Within r²SCAN, the polar Pca2₁ phase of Hf₀.₅Zr₀.₅O₂ with 12.5 cat.% Y and compensating vacancies on 3.12% of O sites (film constrained in plane to the (111) net of the polar phase, biaxially strained by -2%, own lowest-energy orientation, alloy modeled by one Hf₁₄Zr₁₄Y₄O₆₂ SQS) (remark: not checked against measurements) is found to have a shortest edge length of the pseudo-cubic unit cell of 5.078 Å, an intermediate pseudo-cubic cell parameter of 5.115 Å and a max(apc, bpc, cpc) of 5.223 Å.
antipolar orthorhombic (Pbca) ZrO2 (clamped to the polar phase's (101) plane at -2% biaxial strain, in its own lowest orientation) was studied in PBEsol (remark: not checked against measurements), where its shortest edge length of the pseudo-cubic unit cell equals 4.950 Å, its intermediate pseudo-cubic cell parameter equals 5.057 Å and its max(apc, bpc, cpc) equals 5.243 Å.
Sn-doped antipolar orthorhombic Pbca Hf₀.₅Zr₀.₅O₂ with 6.25% of the cation sites occupied by Sn (film constrained in plane to the (111) net of the polar phase, biaxially strained by -2%, own lowest-energy orientation, alloy modeled by one Hf₁₅Zr₁₅Sn₂O₆₄ SQS) was studied in PBEsol (remark: not checked against measurements), where its shortest edge length of the pseudo-cubic unit cell equals 4.977 Å, its intermediate pseudo-cubic cell parameter equals 5.027 Å and its max(apc, bpc, cpc) equals 5.197 Å.
tetragonal ZrO₂ in P42/nmc with Y at 12.5% and Si at 6.25% of the cation sites and O vacancies at 3.12% of the O sites for charge neutrality (fully relaxed, single Zr₂₆Y₄Si₂O₆₂ SQS) was studied in HSE06 (remark: not checked against measurements; the tetragonal cell is distorted, and is tetragonal only on average), where its shortest edge length of the pseudo-cubic unit cell equals 5.134 Å, its intermediate pseudo-cubic cell parameter equals 5.137 Å and its max(apc, bpc, cpc) equals 5.147 Å.
Within r²SCAN, Ti-doped antipolar orthorhombic Pbca HfO₂ with 12.5% of the cation sites occupied by Ti (film constrained in plane to the (001) net of the polar phase, biaxially strained by 0%, own lowest-energy orientation, alloy modeled by one Hf₂₈Ti₄O₆₄ SQS) (remark: not checked against measurements) is found to have a shortest edge length of the pseudo-cubic unit cell of 4.990 Å, an intermediate pseudo-cubic cell parameter of 5.013 Å and a max(apc, bpc, cpc) of 5.239 Å.
the tetragonal polymorph of Hf₀.₅Zr₀.₅O₂ (P42/nmc) with titanium replacing 12.5% of the host cations (film constrained in plane to the (111) net of the polar phase, biaxially strained by -2%, own lowest-energy orientation, alloy modeled by one Hf₁₄Zr₁₄Ti₄O₆₄ SQS) was studied in r²SCAN+rVV10 (remark: not checked against measurements; the tetragonal cell is distorted, and is tetragonal only on average), where its shortest edge length of the pseudo-cubic unit cell equals 5.030 Å, its intermediate pseudo-cubic cell parameter equals 5.033 Å and its max(apc, bpc, cpc) equals 5.228 Å.
the nonpolar orthorhombic Pbcn polymorph of Hf₀.₅Zr₀.₅O₂ in which Y occupies 3.12% of the metal positions and F occupies 1.56% of the anion positions (fully relaxed, single Zr₁₆Hf₁₅YO₆₃F SQS) was studied in r²SCAN (remark: not checked against measurements), where its shortest edge length of the pseudo-cubic unit cell equals 4.962 Å, its intermediate pseudo-cubic cell parameter equals 5.236 Å and its max(apc, bpc, cpc) equals 5.731 Å.
Within r²SCAN+rVV10, Ca-Ta co-doped Pbcn HfO₂ (6.25 cat.% Ca, 12.5 cat.% Ta) (fully relaxed, single Hf₂₆Ta₄Ca₂O₆₄ SQS) (remark: not checked against measurements) is found to have a shortest edge length of the pseudo-cubic unit cell of 4.908 Å, an intermediate pseudo-cubic cell parameter of 5.201 Å and a max(apc, bpc, cpc) of 5.688 Å.
Within LDA, antipolar orthorhombic (Pbca) ZrO2 with N on 1.56% of the anion sites and H on 1.56% of the anion sites (fully relaxed Zr₃₂O₆₂NH supercell) (remark: not checked against measurements) is found to have a shortest edge length of the pseudo-cubic unit cell of 4.988 Å, an intermediate pseudo-cubic cell parameter of 5.039 Å and a max(apc, bpc, cpc) of 5.208 Å.
tetragonal (P42/nmc) HfO2 with Ca on 3.12% of the cation sites and Ta on 6.25% of the cation sites (stress-free, one quasi-random Hf29Ta2CaO64 cell) was studied in HSE06 (remark: not checked against measurements; the tetragonal cell is distorted, and is tetragonal only on average), where its shortest edge length of the pseudo-cubic unit cell equals 5.086 Å, its intermediate pseudo-cubic cell parameter equals 5.091 Å and its max(apc, bpc, cpc) equals 5.149 Å.
Within PBEsol, polar orthorhombic (Pca21) Hf0.5Zr0.5O2 with Ga on 12.5% of the cation sites and compensating vacancies on 3.12% of the O sites (clamped to the polar phase's (111) plane at 0% biaxial strain, in its own lowest orientation, one quasi-random Hf14Zr14Ga4O62 cell) (remark: not checked against measurements) is found to have a shortest edge length of the pseudo-cubic unit cell of 5.010 Å, an intermediate pseudo-cubic cell parameter of 5.069 Å and a max(apc, bpc, cpc) of 5.240 Å.
Within r²SCAN, O-deficient orthorhombic Pca2_1 Hf₀.₅Zr₀.₅O₂ with uncompensated vacancies on 1.56% of the O sites (film constrained in plane to the (001) net of the polar phase, biaxially strained by 0%, own lowest-energy orientation, alloy modeled by one Hf₁₆Zr₁₆O₆₃ SQS) (remark: not checked against measurements) is found to have a shortest edge length of the pseudo-cubic unit cell of 5.052 Å, an intermediate pseudo-cubic cell parameter of 5.070 Å and a max(apc, bpc, cpc) of 5.264 Å.
Within r²SCAN, t-ZrO₂:Ga (P42/nmc) with 12.5% Ga on the cation sublattice and 3.12% charge-compensating V_O on the O sublattice (film constrained in plane to the (111) net of the polar phase, biaxially strained by 0%, own lowest-energy orientation, alloy modeled by one Zr₂₈Ga₄O₆₂ SQS) (remark: not checked against measurements; the tetragonal cell is distorted, and is tetragonal only on average) is found to have a shortest edge length of the pseudo-cubic unit cell of 5.082 Å, an intermediate pseudo-cubic cell parameter of 5.110 Å and a max(apc, bpc, cpc) of 5.206 Å.
Al-W co-doped Pbcn HfO₂ (6.25 cat.% Al, 3.12 cat.% W) (fully relaxed, single Hf₂₉Al₂WO₆₄ SQS) was studied in r²SCAN+rVV10 (remark: not checked against measurements), where its shortest edge length of the pseudo-cubic unit cell equals 4.867 Å, its intermediate pseudo-cubic cell parameter equals 5.165 Å and its max(apc, bpc, cpc) equals 5.672 Å.
antipolar orthorhombic HfO₂ (Pbca) with 12.5 cat.% Y, 6.25 cat.% Ti and charge-compensating oxygen vacancies (3.12% of O sites) (fully relaxed, single Hf₂₆Y₄Ti₂O₆₂ SQS) was studied in r²SCAN+rVV10 (remark: not checked against measurements), where its shortest edge length of the pseudo-cubic unit cell equals 5.029 Å, its intermediate pseudo-cubic cell parameter equals 5.095 Å and its max(apc, bpc, cpc) equals 5.231 Å.
Within HSE06, monoclinic P21/c Hf₀.₂₅Zr₀.₇₅O₂ doped with 3.12% Si on the cation sites (fully relaxed, single Zr₂₄Hf₇SiO₆₄ SQS) (remark: not checked against measurements) is found to have a shortest edge length of the pseudo-cubic unit cell of 5.158 Å, an intermediate pseudo-cubic cell parameter of 5.164 Å and a max(apc, bpc, cpc) of 5.338 Å.